First-principles data

formula  symmetry  case  method  remark  result
cubic Ta (tantalum)  Im-3m, No. 229  bismuth replacing tantalum at the pure edge (1/2)⟨111⟩ dislocation, dislocation with b = 1/2⟨111⟩ lying along ⟨112⟩ in the (110) slip plane, defect–image distance 8.0 Å along the line  DFT (PBEsol)  the same calculation in r2SCAN missed its lab check  binding energy to the dislocation (positive if they attract) 0.51 eV
bare W(110)  -  reaction [C5H14NSi]* + Hf(NEtMe)4 → NEtMe* + [C5H14NSi]Hf(NEtMe)3* (Hf(NEtMe)4 = tetrakis(ethylmethylamido)hafnium) at a full inhibitor layer of (dimethylamino)trimethylsilane (bound by SiMe3(NMe2) → SiC5H14N* + ½ H2; 2.0 per nm²), 1.48 nm² cell  rev-vdW-DF2//r2SCAN+rVV10  not checked against measurements; from a constrained structure, not a true saddle; its electronic state is in doubt  activation barrier (from the adsorbed state) 2.65 eV
CH2CHCH adsorbed on Co(0001)  -  -  RPBE//rev-vdW-DF2  the same calculation in rev-vdW-DF2 missed its lab check  formation energy (against CH4(g) and H2(g)) 3.81 eV
the aqueous cleavage of the In-N bond of [In(OH)3-NH2]⁻ (a cluster model of InN in an alkali) by HF  -  3 further explicit waters, etchant at 1 mol/L, a path on which the metal first binds the new group  ωB97M-V/C-PCM//B3LYP-D4  this method missed its lab check; the change with temperature is unreliable; the metal has fewer neighbors than in many solids, so may react far more easily than its film; the metal may hold too few waters; ωB97M-V's barriers on metals are below measured ones  log10 of the Eyring rate per bond in s⁻¹ (80 °C, 1 mol/L of etchant) 6.9
interstitial Ru in a-SiN:H with 20 at.% H  -  q = -1 e, Fermi level in mid-gap, arithmetic mean over the global-minimum sites of the cells  PBEsol on r2SCAN geometries  not checked against measurements; the glass is a bond-switching model; the glass settled further in some cells; this method may prefer other sites  solution energy (against bulk Ru) 2.40 eV; solution energy (against a free Ru atom) -5.37 eV
4H-silicon carbide  P63mc, No. 186  substitutional Ti on the C site, 4H polytype, hexagonal C site, charge state +2, Ti relaxed off-center, resembling a vacancy-interstitial pair, free-carrier scattering neglected, defect concentration 1×10²⁰ cm⁻³, directionally averaged  HSE06 (partly with r2SCAN force constants) + T-matrix and Boltzmann transport  the same calculation in r2SCAN missed its lab check on dopants that give free carriers; the defect's scattering is probably a little low; from a small supercell, whose images affect the defect strongly  lattice thermal conductivity at 300 K (with only the defect's force-constant change) 185 W/(m K)
pristine (0001) facet of β-phase Si3N4  -  surface Si atom (bonded to 3 N, and to N of the adsorbate; 0.3 Å below the adsorbate-free surface's top heavy atom) beside intact adsorbed NH3, adsorption density 0.67 nm⁻²  r2SCAN on r2SCAN+rVV10 geometries  the surface is metastable, as it has a lower form  Bader charge of Si (ground state) 3.05 e; Bader charge of Si (with the core hole, counting its charge) 2.98 e
HfO2:Ba (Pca2₁, 3.12% cation-site substitution, 1.56% of O sites vacant for charge balance)  -  (111) film, in-plane biaxial strain +1%, a single quasi-random Hf31BaO63 configuration  r2SCAN+rVV10  -  volume per cation site 33.80 Å³; mean polar displacement of the anions from their fluorite sites 0.280 Å; mean in-plane stress (positive if tensile) 3.4 GPa